Computed values

CoCrTe (Cmcm, orthorhombic), external pressure of 4 GPa by r²SCAN+D3(BJ) => DOS near EF (about ±0.2 eV) 0.495 states/eV per atom, shear modulus (VRH average) 57.62 GPa, VRH-averaged elastic modulus E 141.6 GPa, VRH Poisson's ratio 0.229
AlCu4La5 (P4/mmm, tetragonal) by r²SCAN+SOC (remark: doubtful) => DOS near EF (about ±0.2 eV) 0.676 states/eV per atom
Al4CoHf2 (Cm, monoclinic) by HSE06 => DOS near EF (about ±0.2 eV) 0.432 states/eV per atom
TiSnS2Se2 (Cm), -2.4% uniaxial strain along [010], other dimensions held by r2SCAN => DOS near EF (about ±0.2 eV) 0.180 states/eV per atom
CuPtNi2Al2 (Amm2), +0.8% uniaxial strain along [001] by SCAN+rVV10 => DOS near EF (about ±0.2 eV) 0.407 states/eV per atom
IrCr2 (Fd-3m, cubic), ε_biax = +1% in the (001) plane, all other strains zero by TM => DOS near EF (about ±0.2 eV) 0.755 states/eV per atom, elastic strain energy 5.277 meV atom⁻¹, average in-plane normal stress (+ tensile, − compressive) 6.807 GPa
Y3SiC (Pm-3m, cubic) by r2SCAN => DOS near EF (about ±0.2 eV) 0.419 states/eV per atom
BiIn5Ag2Ni2 (P3m1, trigonal), biaxially strained by -3% in the (0001) plane by r²SCAN+rVV10 (remark: doubtful) => DOS near EF (about ±0.2 eV) 0.449 states/eV per atom, elastic strain energy 13.90 meV atom⁻¹
CuNiLa2 (Amm2, orthorhombic) by PBEsol => DOS near EF (about ±0.2 eV) 0.996 states/eV per atom, Fermi-surface average of vF 2.957 10⁵ m/s, energy difference ΔE with respect to the P21/m phase 6.22 meV atom⁻¹
Ni5Ti (C2/m, monoclinic) by PBEsol => DOS near EF (about ±0.2 eV) 1.032 states/eV per atom
TaTi2C (P63/mmc, hexagonal), external pressure of 5 GPa by HSE03 => DOS near EF (about ±0.2 eV) 0.694 states/eV per atom
RuPd3Ge4 (Pm), +1% biaxial strain in the (001) plane by TASK => DOS near EF (about ±0.2 eV) 0.337 states/eV per atom